Simulation summary

monoclinic Ca2Ag3Zn2 (space group C2/m, #12) by DFT-r2SCAN => elastic constant (C44) 37.6 GPa, elastic constant (C55) 15.1 GPa, elastic constant (C66) 28.6 GPa, elastic constant (C15) 1.3 GPa, elastic constant (C25) 3.8 GPa, elastic constant (C35) 5.0 GPa
La4C2Se (space group R-3m) by r²SCAN+rVV10 (remark: elastically unstable) => elastic constant (C11) 92.4 GPa, elastic constant (C12) 35.1 GPa, elastic constant (C13) 19.6 GPa, elastic constant (C33) 73.2 GPa, elastic constant (C44) -1.4 GPa, elastic constant (C14) 0.4 GPa
monoclinic K3Co2F7 (space group C2, #5) by r²SCAN+U => elastic constant (C46) -1.3 GPa
CaGaB3O7 (space group Cmme) by DFT-r2SCAN => elastic constant (C44) 106 GPa, elastic constant (C55) 90.3 GPa, elastic constant (C66) 96.0 GPa